Computed values

We ran PBE0-D3(BJ)//ωB97X-D3(BJ) on the reactant complex of the gas-phase protolysis MoH(CH3O)Cp2 + CH3OH → Mo(CH3O)2Cp2 + H2 (spin-zero state) (remark: not checked against measurements) and found that its enthalpy at 298 K relative to the separated reactants is -46.3 kJ/mol.
We ran HSE on the Sc–Li complex (ScGa–LiGa) in wurtzite GaN (P6_3mc) (charge 0, spin 1, about Cs symmetry, nucleus: N with 3 Ga at 1.94 to 1.96 Å and 1 Li at 2.22 Å, with the most spin, mean of 2 alike) and found that its isotropic ¹⁴N hyperfine coupling a is 13.1 MHz, its axial ¹⁴N hyperfine coupling b (A∥ = a + 2b) is 17.6 MHz, its quadrupole coupling eQVzz/h of ¹⁴N is 4.24 MHz, its field-gradient asymmetry η is 0.02, its net spin on the atom (in its Voronoi cell) is 0.755 electrons and its net s spin on the atom (in its PAW sphere) is 0.019 electrons.
We ran PBEsol on HSE06 geometries on Y on Zr's site next to interstitial H in monoclinic ZrO2 (P21/c) (charge -1, spin 1/2, about C1 symmetry, nucleus: Zr with 7 O at 2.08 to 2.26 Å, 3.24 Å from the atom with the most spin) (remark: this charge is never the stable one) and found that its net spin on the atom (in its Voronoi cell) is 0.141 electrons.
When aqueous-phase H3PO4 attack cleaving the Ge–N linkage of the GeF3-NH2 cluster representing an oxidized germanium nitride surface (plus 3 explicit H2O, etchant conc. 1 M, proceeding associatively on a path other than the lowest found) is calculated with ωB97M-V/C-PCM//B3LYP-D4 (remark: this method missed its lab check; rough, as a constrained structure stands in for a saddle), the Gibbs energy barrier at 25 °C (largest rise from the reactants or any minimum reached first) is 96.2 kJ/mol.
When the Zr–Ca complex (ZrAl–CaAl) in α-Al2O3 (charge -1, spin 1/2, about C3 symmetry, nucleus: Al with 6 O at 1.81 to 2.00 Å, 2.89 Å from the atom with the most spin, mean of 3 alike) is calculated with HSE (remark: the isotropic part lacks core polarization), the principal ²⁷Al hyperfine value (smallest in size) is 5.59 MHz, the principal ²⁷Al hyperfine value (middle in size) is 5.77 MHz and the principal ²⁷Al hyperfine value (largest in size) is 7.24 MHz.
When the vacancy–F complex (VGa–FO) in monoclinic Ga2O3 (CN(Ga site) = 4 O at 1.84 Å on average, CN(O site) = 3 Ga at 1.91 Å on average, total moment 3 μ_B in the +1 charge state and 2 μ_B in the 0 charge state, using the metastable structure of the +1 charge state) is calculated with DD-r²SCAN, the mass-weighted displacement ΔQ between the charge states (+1/0) is 3.06 amu^½ Å and the largest displacement of an atom between the charge states (+1/0) is 0.22 Å.
We ran r²SCAN on interstitial Mo in cubic SrTiO3 (Pm-3m) (remark: the spin is unsure; a lower state may be missing) and found that its local moment on the Mo atom (charge +4, in its PAW sphere) is 1.44 μB.
When the band of the umbrella of CH3 bonded to Ru and Si (2 modes per cell) at the reacting site before the step SiMe3* → SiMe2* + Me* (earlier: SiMe3(NMe2) dissociates at its bond to NMe2) on bare Ru(0001) (1.0 nm² cell) is calculated with rev-vdW-DF2 (remark: such values missed their lab check in r2SCAN+rVV10), the harmonic wavenumber (intensity-weighted mean) is 1268 cm-1.
When the elementary step BF3* + * → BF2* + F* on Pt(111) is calculated with r²SCAN+rVV10//rev-vdW-DF2 (remark: the same calculation in rev-vdW-DF2 missed its lab check), the activation barrier from the adsorbed reactant is 1.28 eV and the energy of the transition state relative to the gas-phase reactant is 0.95 eV.
We ran r²SCAN on a Ga atom (with a share of the trapped electrons; neighbours O at 1.91, 1.93 and 1.97 Å; nearest metal Zn at 2.56 Å; 3.16 Å from the defect) at interstitial H (charge -1; as a hydroxyl; nearest metals Ga at 2.4 Å, Ga at 2.6 Å, Zn at 2.7 Å, Ga at 2.8 Å and In at 3.0 Å) in amorphous InGaZnO_x (In/Ga/Zn molar ratio 1/4/1) (remark: not checked against measurements; a learned potential made the glass; it may ionize in a larger cell; metals trap two of the electrons, and in HSE06 such forms are almost never as stable as charge +1; without the cell's charged background, about 0.2 eV higher per unit of positive charge; with the core hole its sign may differ) and found that its initial-state Ga 1s binding-energy shift (relative to its element's mean in the defect-free film) is -0.50 eV and its initial-state Ga 1s binding-energy shift (relative to the same atom without the defect) is -0.83 eV.
When the recoil ejection of HfCl from the surface of hydroxylated monoclinic HfO2(001), with 7.6 bridging OH per nm², then modified (OH replaced by Cl: 0.9 per nm²) (whole-group outward normal kick of HfCl (shared ligands counted), surface bonds 5 Hf-O + 1 Cl-Hf, Hf depth 1.80 Å below the highest atom, 1.06 nm² cell at 0 K) is calculated with HSE06 on r²SCAN geometries (remark: not checked against measurements), the frozen-atom removal energy (to take neutral HfCl far away with every atom frozen) is 20.08 eV.
When the Te–As complex (TeAs–AsGa) in cubic GaAs (charge +1, atom: Ga with 3 As at 2.43 to 2.44 Å and 1 Te at 2.64 Å, 2.6 Å from the defect) is calculated with r²SCAN ΔSCF (remark: such values missed their lab check, which had only other elements; one k-point can split like atoms by about 0.3 eV), the core-level Ga 2p binding-energy shift (relative to the perfect crystal) is 0.30 eV, the initial-state part of the Ga 2p shift (relative to the perfect crystal) is 0.30 eV and the final-state (screening) part of the Ga 2p shift (relative to the perfect crystal) is 0.00 eV.
When the reaction N2H4* → NH2NH* + H* on Rh(211) precovered with 1.7 hfac per nm² (1.78 nm² cell, hfac: hexafluoroacetylacetonate) is calculated with rev-vdW-DF2 (remark: this method missed its lab check on clean surfaces' barriers; the layer has a lower arrangement that the search missed; the barrier may be too high, as the path starts above the reactants' lowest state; the layer rearranges into a higher form than its reference, and a lower one may exist; the search may have missed a lower arrangement of the layer; any barrier to entering the layer is left out), the energy of the transition state relative to the gas-phase reactant is -1.07 eV.
When a lone Sn adatom on stepped Pd(111) at the B step (triangular microfacet) is calculated with transition-state theory on RPBE with PBEsol's prefactor (remark: the same calculation in r2SCAN+rVV10 missed its lab check on barriers; the slab's magnetism may be an artefact; the prefactor is assumed, and may be tenfold off), the rate per path of descending the step by exchange (25 °C) is 7.6e+08 s⁻¹, the rate per path of descending the step by exchange (100 °C) is 3.6e+09 s⁻¹, the rate per path of descending the step by exchange (250 °C) is 2.1e+10 s⁻¹ and the rate per path of descending the step by exchange (400 °C) is 5.7e+10 s⁻¹.
When the second transition state in the aqueous cleavage of the Si-Si bond of Si(OH)3-SiH2SiH3 (a cluster model of silicon) by HF (3 further explicit waters, etchant at 1 mol/L, associative path; at this point: Si-Si breaks) is calculated with B3LYP-D4/C-PCM, the Si-Si distance (bond to the leaving group) is 3.288 Å and the magnitude of the imaginary frequency is 69 cm-1.
When an H atom (neighbours Zn at 1.82 Å (which has 3 O), In at 2.04 Å (5 O); nearest O at 2.69 and 2.75 Å) at an O vacancy holding one H (charge +1; as H on metal; the missing O was bonded to 2 In and 2 Zn; nearest metals Zn at 2.0 Å, In at 2.2 Å, Zn at 2.3 Å, In at 2.4 Å and In at 2.8 Å) in amorphous oxide of In and Zn in the atomic ratio 1:5 is calculated with LAK on r²SCAN geometries (remark: such values missed their lab check, which had only other elements; a learned potential made the glass), the quadrupole coupling C_Q of ²H is 0.028 MHz and the field-gradient asymmetry η is 0.69.
We ran G0W0@r²SCAN + r²SCAN relaxation energies on an Au-for-Si substitution (AuSi) in Si2CN4 (Aea2) (remark: spin-orbit coupling matters here, and is left out; less sure for a partly filled d or f shell; the host's gap may be too narrow; not converged with the cell's size; not checked against measurements) and found that its transition level above valence band (0/-1) is 2.19 eV and its transition level above valence band (-1/-2) is 3.14 eV.
We ran DD-PBE0 on HSE06 geometries on Mg on Si's site next to Si on C's site in 4H-SiC (P63mc) (4H polytype, charge +3, spin 1/2, on the quasi-cubic site of C and the quasi-cubic site of Si, about Cs symmetry, nucleus: Si with 4 C at 1.88 to 1.93 Å, 2.93 Å from the atom with the most spin) and found that its net spin on the atom (in its Voronoi cell) is 0.015 electrons.
When the etch step (*O)3Si(CH3) + CF3(g) → (*O)3Si(CH2•) + CHF3(g) (CF3• taking H) on α-cristobalite SiO2(101) at a single-silanol coverage of 4.9 groups/nm² (1.63 nm² surface cell) is calculated with r²SCAN+rVV10, the highest occupied level of the slab (after the step, with any gaseous product gone, relative to vacuum) is -6.39 eV, the lowest unoccupied level of the slab (after the step, with any gaseous product gone, relative to vacuum) is -3.16 eV and the change in the cell's outward dipole (after the step, with any gaseous product gone, from the surface before the step) is 0.00 e Å.
We ran r²SCAN on Pt at the [1-10] Σ19 (116) symmetric tilt grain boundary in bcc Mo (lowest-energy interstitial site, one solute atom per 0.61 nm²) (remark: this method missed its lab check) and found that its segregation energy from a substitutional site in bulk Mo (negative if bound) is -1.62 eV.
We ran HSE on a Fe-for-Al substitution (FeAl) in rhombohedral LaAlO3 (most stable configuration of each charge state) (remark: rough, as the host's stress is far from linear; the spin is unsure; not checked against measurements) and found that its relaxation volume (charge +1, Fermi level at the valence band top) is -0.1 Å³ and its relaxation volume (charge +1, Fermi level at the conduction band bottom) is -1.5 Å³.
We ran ωB97M-V//r²SCAN+rVV10 on the reaction C2H5* + H* → C2H6(g) (recombinative desorption) at two bonded surface atoms (In-C2H5 and Sb-H) on otherwise clean InSb(110) (1.80 nm² cell) (remark: r2SCAN+rVV10 missed its lab check on barriers) and found that its activation barrier is 1.54 eV and its reverse barrier (from the adsorbed products) is 2.45 eV.
When polar orthorhombic (Pca21) HfO2 with Al on 6.25% of the cation sites and Mo on 3.12% of the cation sites (at zero stress, single quasirandom Hf29Al2MoO64 supercell without domain walls, tensor axes: 1 long axis, 3 along P (P = 0 in fluorite)) is calculated with DFT-LDA (remark: not checked against measurements), the elastic constant C44 is 89 GPa, the elastic constant C55 is 88 GPa and the elastic constant C66 is 127 GPa.
When a regular Al-O bond near the interface of amorphous Al2O3 on monolayer WSe2 (1.8 Å into the amorphous Al2O3 from interface 1, total charge 0, reaction: among the atoms of Al-O + H2, a step that breaks Al-O and H-H and forms Al-H, Al-O and O-H) is calculated with r²SCAN+rVV10 (remark: one path at one site in one model; not checked against measurements), the reaction energy (final less initial state) is 0.48 eV.